In experiments on BaTiO3 (Pm-3m), the band gap is 3.41 eV (thermal gap from high-temperature equilibrium conductivity (above 600 C), conductivity minimum vs PO2).
Q: What does HSE give for cubic BTO (#221)?
A: The calculated electronic band gap is 3.21 eV.

Q: What does MACE-MPA-0 (machine-learned potential) give for tetragonal YSiGeNbO<sub>8</sub> (#119)?
A: The E<sub>f</sub> is -2.72 eV atom⁻¹.

Experimentally, Ga0.5In0.5P (alloy, F-43m) has a band gap of 1.98 eV.
Task: estimate the HSE06+D3(BJ) result for CuAu-ordered InGaP<sub>2</sub> (#115).
Answer: calculated electronic band gap 1.61 eV

Q: What does PET-OMAD-S (machine-learned potential) give for rhombohedral GaAl (#166) (-2% (0001) biaxial strain) (remark: without LO-TO splitting)?
A: The ω<sub>max</sub>(Γ) is 242 1/cm.

Task: estimate the PET-MAD-S 1.6 (machine-learned potential) result for ThCr2Si2-type LaPd<sub>2</sub>As<sub>2</sub> (+3% (001) biaxial strain).
Answer: strain energy per atom 14.97 meV atom⁻¹ and half-trace of the in-plane stress tensor (compression negative) 3.832 GPa

Q: What does GGA-PBEsol give for marcasite-type RuAs2 (Pnnm)?
A: The calculated lowest direct band-gap energy E<sub>dir</sub> is 0.795 eV.

Task: estimate the GGA-PBE result for tetragonal Zr<sub>2</sub>SnTiO<sub>8</sub> (#121) (remark: doubtful).
Answer: effective mass of electrons 0.74 mₑ

Task: estimate the GGA-PBEsol result for rhombohedral Li<sub>4</sub>GaBSb<sub>2</sub> (#166).
Answer: density of states N(E) averaged over approximately E<sub>F</sub> ± 0.4 eV 0.213 states/eV per atom

Task: estimate the revTPSS result for monoclinic Cr<sub>3</sub>Se<sub>4</sub> (#12) (ferromagnetic configuration).
Answer: calculated electronic band gap 0.00 eV

Task: estimate the rev-vdW-DF2 result for trigonal GeSi<sub>2</sub>C<sub>2</sub>Sn (#156).
Answer: E<sub>f</sub> 0.05 eV atom⁻¹

Task: estimate the GGA-PBEsol result for tetragonal lithium nitride hydride (#88) (+2% equibiaxial strain in (100), other strain components zero).
Answer: strain energy per atom 2.909 meV atom⁻¹ and half-trace of the in-plane stress tensor (compression negative) 2.365 GPa

Task: estimate the GGA-PBE result for tetragonal WCrO<sub>6</sub> (#123).
Answer: E<sub>f</sub> -1.64 eV atom⁻¹